DFT results

Ag3AuO2 (space group R-3m, #166) by r2SCAN meta-GGA -> E_form -0.2 eV atom⁻¹
Al2Sc3N5 (space group C2/m) by HSE06 hybrid DFT -> E_form -1.7 eV atom⁻¹